Computed values

Hg2SiS4 [I-42m] by r²SCAN+D4 => ΔE_f -0.50 eV atom⁻¹
MgCd₂Zn₃Te₆ [Cm], (010) biaxial strain, ε = -0.75% by PBEsol => hole eff. mass (directional harmonic avg.) 0.214 m_e, strain energy 0.921 meV per atom, half-trace of the in-plane stress tensor (compression negative) -0.580 GPa
NbWAu₈ [P4/m] by SCAN => DOS within ~0.2 eV of E_F 0.854 states/eV per atom
La₂BiAs [P4/mmm] by r²SCAN-L => ΔE_f -1.42 eV atom⁻¹